Computed values

(110)-oriented rock-salt MnO surface (space group Fm3̄m), 6.3 Å slab by PBE (remark: not the ground state) -> surface energy per unit area 1.11 J/m^2
alpha-N₄Si₃ (space group P31c), carbon atom occupying a nitrogen lattice site (C_N) (site 2 of 4), 1 in every 16 substituted by MACE-MPA-0+D3(BJ) (machine-learned potential) -> energy of substitution 3.00 eV
Co2I3Cl, sheet by PBE -> magnetic moment 0.98 μ_B/atom
SnPbGe₂ (tin lead germanide) (space group Pm) by PET-MAD-S 1.6 (machine-learned potential) -> compression modulus 47 GPa
(112̄0)-oriented rhombohedral Br₃CsGe surface, 16.0 Å slab by SevenNet-0 (machine-learned potential) -> surface energy per unit area 0.03 J/m^2
YSc₅N₆ (yttrium scandium nitride) (space group P2/m) by r²SCAN -> cell parameter a 5.613 Å, lattice parameter b 3.238 Å, c-axis lattice parameter 7.930 Å
ordered In₀.₇₅Ga₀.₂₅Se, 2D sheet by PBEsol (remark: doubtful) -> electron affinity (EA) 4.37 eV
O₆SrTe₂ (space group Cmcm) by PBEsol -> highest Γ-point phonon frequency of the simulation cell 781.0 1/cm
(112̄0)-oriented AsGa₂N surface (space group R3m), 3.6 Å slab by PBEsol -> electron affinity (EA) 3.45 eV
InCu₇O₄ (indium copper oxide) (space group P2/m), neutral copper vacancy (V_Cu) (site 4 of 4), 24-atom supercell by PBE -> mean outward relaxation of the nearest neighbours around the defect 0.077 Å, largest displacement magnitude among host-lattice atoms 0.305 Å
Ti2Mo3 (space group C2/m) by PBEsol -> formation energy per atom -0.09 eV/atom
Al₂AsGa₃Sb₄ (space group Imm2) by PBEsol -> formation energy per atom -0.13 eV/atom
PtNiSi2 (space group Pmn21), (100) surface, 10.6 Å film by PBEsol -> electronic density of states near the Fermi level (within about 0.2 eV) 0.365 states/eV per atom
Ge₁₁Si (space group P3m1), neutral germanium vacancy (V_Ge) (site 6 of 11), 48-atom supercell, Si-rich conditions by PET-OMat-S (machine-learned potential) -> energy of formation 3.14 eV
In5AlN2Sb4 (space group Pm) by PET-OMAD-S (machine-learned potential) -> formation energy per atom 0.10 eV/atom
ZrTiO4 (space group Pmma), (100) surface, 9.7 Å film by PBEsol -> electron affinity (EA) 4.21 eV